Formula; Symmetry; System; Theory; Remark; Result
cuprite (cuprous oxide); -; magnesium-for-copper substitution, charge state +1; r²SCAN; -; "Bader charge of O (mean over 2 atoms 1.7 Å from the defect's centre) -1.22 e; Bader charge of O (mean over 2 atoms 2.5 Å from the defect's centre) -1.21 e; Bader charge of Cu (mean over 2 atoms 2.9 Å from the defect's centre) 0.52 e; Bader charge of Cu (mean over 4 atoms 3.0 Å from the defect's centre) 0.53 e; Bader charge of Cu (mean over 2 atoms 3.2 Å from the defect's centre) 0.56 e; Bader charge of Cu (one atom 3.4 Å from the defect's centre, the lower in value of 2 sorts there) 0.41 e"
(110) surface of molybdenum with a 2×1 superstructure of oxygen in threefold hollows at half-monolayer coverage; -; "surface O atom (bonded to 3 Mo, and to Ru of the adsorbate; 0.1 Å above the adsorbate-free surface's top heavy atom) beside reacted tricarbonyl(1,3-cyclohexadiene)ruthenium (split into C8H8O2Ru (on Mo and O) and CO (on Mo)), at a coverage of 0.89/nm²"; r²SCAN on r²SCAN+rVV10 geometries; other products may be lower; "Bader charge of O (ground state) -1.11 e; Bader charge of O (with the core hole, counting its charge) -0.77 e"
amorphous SiO₂ film between (111)-oriented platinum electrodes; -; "O atom (bonded to 1 Si at 1.62 Å and 2 Pt at 2.13 to 2.14 Å; 1.5 Å outside the electrode's outer plane) in a stack"; r²SCAN; "one small model of the interface; the stack has a lower, rebuilt form"; Bader charge of O (ground state) -1.33 e
α-Al₂O₃ (0001) (hydroxylated, bridging OH: 15.3 nm⁻²); -; "surface O atom (bonded to H and 2 Al, and to Ti of the adsorbate; donating 2 H bonds to O; 0.1 Å below the adsorbate-free surface's top heavy atom) beside the adsorbed product of the step O-H* + O-TiCl3* → (O)2TiCl2* + HCl (earlier: TiCl4 binds at O-H and loses Cl as HCl), at a coverage of 0.73/nm²"; r²SCAN on r²SCAN+rVV10 geometries; the product may have lower forms; "Bader charge of O (ground state) -1.49 e; Bader charge of O (with the core hole, counting its charge) -0.95 e"
o-phase Hf₀.₅Zr₀.₅O₂ MIM stack (TiN(111) electrodes, O excess of 5.6 atoms nm⁻²); -; "O atom (bonded to 2 Zr at 2.10 to 2.43 Å and 2 Hf at 2.13 to 2.33 Å; 4.0 Å into the orthorhombic Hf0.5Zr0.5O2 from the electrode's outer plane that the polarization points away from) in a stack"; r²SCAN; "one small model of the interface; the oxide has a head-to-head domain wall"; "Bader charge of O (ground state) -1.37 e; gain of electrons on the atom with a core hole (in the bands within about 1 eV of the Fermi level) 0.00"
baddeleyite (zirconia); -; sulfur-for-oxygen substitution, +2 charge state, on the oxygen site with 3 zirconium neighbors between 2.05 and 2.16 Å; r²SCAN; -; "Bader charge of O (one atom 2.9 Å from the defect's centre) -1.36 e; Bader charge of O (one atom 3.0 Å from the defect's centre) -1.35 e; Bader charge of Zr (one atom 3.2 Å from the defect's centre) 2.63 e; Bader charge of O (one atom 3.3 Å from the defect's centre) -1.35 e; Bader charge of O (mean over 2 atoms 3.4 Å from the defect's centre) -1.30 e; Bader charge of O (one atom 3.8 Å from the defect's centre) -1.34 e"
Si-terminated (0001) surface of 4H-SiC with one hydrogen atom adsorbed on each terminal Si; -; "O atom (in H3O4Ru; bonded to Ru) of reacted RuO4 (split into ORu (on C and Si) and 3 × OH (with H from the slab, on Si)), at a coverage of 1.02/nm²"; r²SCAN on r²SCAN+rVV10 geometries; other products may be lower; "Bader charge of O (ground state) -0.79 e; Bader charge of O (with the core hole, counting its charge) -0.54 e; adsorbate's gain of Bader electrons with the core hole (which overstates the charge transfer) 0.43"
α-cristobalite SiO₂(101) surface with 4.9 Si-CH₃ groups per nm²; -; "O atom (in CO; bonded to C) of reacted CO (turned into C2H3O (with CH3 from the slab, on Si)), at a coverage of 0.61/nm²"; r²SCAN on r²SCAN+rVV10 geometries; other products may be lower; "Bader charge of O (ground state) -1.14 e; Bader charge of O (with the core hole, counting its charge) -0.66 e; adsorbate's gain of Bader electrons with the core hole (which overstates the charge transfer) 0.52"
bare Cu(111) surface; -; O atom (bonded to H, and to 3 Cu of the surface) of intact adsorbed OH, at a coverage of 1.14/nm²; r²SCAN on r²SCAN+rVV10 geometries; -; "Bader charge of O (ground state) -1.26 e; Bader charge of O (with the core hole, counting its charge) -0.87 e; adsorbate's gain of Bader electrons with the core hole (which overstates the charge transfer) 0.46"
amorphous HfO2 with 6.7 OH per nm²; -; O atom (bonded to Mo) of intact adsorbed MoOCl4, coverage 0.84 per nm²; r²SCAN on r²SCAN+rVV10 geometries; "one small patch, and a learned potential made the glass; at best metastable, as a reacted form is lower; a bond of the surface opens; less sure, as electrons probably drifted into a level that the hole pulls down"; "Bader charge of O (with the core hole, counting its charge) -0.52 e; adsorbate's gain of Bader electrons with the core hole (which overstates the charge transfer) 0.29"
Si₀.₅Ge₀.₅(100) surface with OH bound to the Si atom and H to the Ge atom of each dimer, on alternating sides of the row; -; "O atom (bonded to 2 Si of the surface; accepting an H bond from O) of reacted H2O2 (split into O (on Si), OH (on Si) and H2O (with OH from the slab, with no bond to the surface)), at a coverage of 0.82/nm²"; r²SCAN on r²SCAN+rVV10 geometries; "one random arrangement of the alloy; other products may be lower"; "Bader charge of O (ground state) -1.65 e; Bader charge of O (with the core hole, counting its charge) -0.98 e; adsorbate's gain of Bader electrons with the core hole (which overstates the charge transfer) 0.31"
m-ZrO₂(010) with TiN(001) top and bottom electrodes; -; "O atom (bonded to 3 Zr at 2.03 to 2.18 Å; 4.3 Å into the monoclinic ZrO2(010) from the electrode's outer plane) in a stack"; r²SCAN; "one small model of the interface; the stack has a lower, rebuilt form; the stack's own moments are left out"; Bader charge of O (ground state) -1.29 e
wurtzite ZnO; P63mc; Al on Zn's site next to a vacancy of Zn, charge -1, atom: O with 3 Zn at 1.88 to 1.89 Å, 2.2 Å from the defect; r²SCAN; -; "Bader charge of O (ground state) -1.24 e; change in the Bader charge of O (from the perfect crystal) 0.03 e"
Ir(111) with one fcc-bound O atom per four top-layer Ir atoms (2×2 periodicity); -; "surface O atom (bonded to H, and to Si of the adsorbate; 2.0 Å above the adsorbate-free surface's top heavy atom) beside reacted SiH2I2 (split into HISi (on Ir and O), OH (with O from the slab, with no bond to the surface) and I (on Ir)), at a coverage of 0.98/nm²"; r²SCAN on r²SCAN+rVV10 geometries; other products may be lower; "Bader charge of O (ground state) -1.45 e; Bader charge of O (with the core hole, counting its charge) -0.94 e"
InGaZnO4; P2/m; Li on Zn's site next to Sn on In's site, Ga and Zn ordered in rows, charge 0, on the In site with 6 O at 2.17 to 2.23 Å; r²SCAN; -; "Bader charge of O (one atom 1.0 Å from the defect's centre) -1.29 e; Bader charge of O (one atom 2.1 Å from the defect's centre) -1.32 e; Bader charge of O (mean over 2 atoms 2.5 Å from the defect's centre) -1.29 e; Bader charge of Zn (one atom 2.9 Å from the defect's centre) 1.33 e; Bader charge of O (one atom 3.0 Å from the defect's centre) -1.29 e; Bader charge of O (mean over 3 atoms 3.1 Å from the defect's centre) -1.32 e"
HfZrO4; Pc; C on O's site next to F on O's site, polar orthorhombic phase, Hf and Zr in alternate (001) planes, charge -1, on the O site with 2 Hf at 2.12 to 2.24 Å and 2 Zr at 2.15 to 2.26 Å and the O site with 2 Zr at 2.03 to 2.16 Å and 1 Hf at 2.13 Å; r²SCAN; -; "Bader charge of O (one atom 3.8 Å from the defect's centre) -1.34 e; Bader charge of O (one atom 4.1 Å from the defect's centre) -1.33 e; Bader charge of O (one atom 4.7 Å from the defect's centre) -1.32 e"
hydroxylated β-Ga₂O₃(010) surface with 5.8 terminal and 5.8 bridging OH groups per nm²; -; "surface O atom (bonded to H and 2 Ga, and to Hf of the adsorbate; donating an H bond to O; 1.8 Å below the adsorbate-free surface's top heavy atom) beside the adsorbed product of the step O-H* + Hf(NMe2)4 → O-Hf(NMe2)3* + HNMe2, at a coverage of 0.73/nm²"; r²SCAN on r²SCAN+rVV10 geometries; the product may have lower forms; "Bader charge of O (ground state) -1.32 e; Bader charge of O (with the core hole, counting its charge) -0.89 e"
bixbyite In2O3; Ia-3; Ga on In's site next to interstitial F, charge -1, on the In site with 6 O at 2.18 Å; r²SCAN; -; "Bader charge of O (one atom 3.2 Å from the defect's centre) -1.29 e; Bader charge of O (one atom 3.4 Å from the defect's centre) -1.29 e; Bader charge of In (one atom 3.4 Å from the defect's centre) 1.97 e; Bader charge of O (one atom 3.7 Å from the defect's centre) -1.28 e; Bader charge of O (mean over 2 atoms 4.0 Å from the defect's centre) -1.29 e; Bader charge of In (one atom 4.3 Å from the defect's centre) 1.98 e"
stack of HfO₂ (monoclinic, (010) orientation) between TiN(001) electrodes with its oxygen content raised by 3.7 atoms/nm²; -; "O atom (bonded to 1 Al at 1.84 Å and 2 Hf at 2.02 to 2.15 Å; bonded to the added Al; 4.1 Å into the monoclinic HfO2(010) from the electrode's outer plane) at Al on Hf's site (3.3 Å into the monoclinic HfO2(010) from the electrode's outer plane) in a stack"; r²SCAN; one small model of the interface; "Bader charge of O (ground state) -1.44 e; gain of electrons on the atom with a core hole (in the bands within about 1 eV of the Fermi level) 0.00"
A-lanthanum oxide; -; silicon–vacancy defect pair (Si(La)–V(La)), charge state -2; r²SCAN; -; "Bader charge of O (one atom 4.3 Å from the defect's centre) -1.40 e; Bader charge of O (one atom 4.4 Å from the defect's centre) -1.40 e; Bader charge of O (one atom 4.6 Å from the defect's centre) -1.42 e; Bader charge of O (one atom 4.8 Å from the defect's centre) -1.37 e; Bader charge of O (one atom 5.2 Å from the defect's centre) -1.40 e; Bader charge of La (one atom 5.9 Å from the defect's centre) 2.07 e"
MgO; Fm-3m; vacancy of Mg next to a vacancy of O, charge 0, atom: O with 5 Mg at 1.98 to 2.04 Å, 2.2 Å from the defect; r²SCAN; -; "Bader charge of O (ground state) -1.64 e; change in the Bader charge of O (from the perfect crystal) 0.03 e"
rutile tin dioxide; P4₂/mnm; aluminum–fluorine defect pair (Al(Sn)–F(O)), charge 0, atom: O with 1 Al at 1.93 Å and 2 Sn at 2.06 to 2.07 Å, 1.9 Å from the defect; r²SCAN; -; "Bader charge of O (ground state) -1.37 e; change in the Bader charge of O (from the perfect crystal) -0.08 e"
OH–Si(111) with 100% coverage of the atop sites; -; "surface O atom (bonded to Si, and to Mo of the adsorbate; 0.1 Å below the adsorbate-free surface's top heavy atom) beside the adsorbed product of the step O-H* + MoO2Cl2 → O-MoO2Cl* + HCl, at a coverage of 0.87/nm²"; r²SCAN on r²SCAN+rVV10 geometries; "an idealized termination; the product may have lower forms"; Bader charge of O (ground state) -1.28 e
clean (110)-oriented RuAl surface; -; "O atom (bonded to C, and to Ru of the surface; one of 3 alike) of intact adsorbed dicobalt hexacarbonyl tert-butylacetylene, at a coverage of 1.00/nm²"; r²SCAN on r²SCAN+rVV10 geometries; at best metastable, as a reacted form is lower; "Bader charge of O (ground state) -1.12 e; Bader charge of O (with the core hole, counting its charge) -0.76 e; adsorbate's gain of Bader electrons with the core hole (which overstates the charge transfer) 0.89; range of the initial-state O 1s shifts over the like atoms (highest less lowest) 0.06 eV"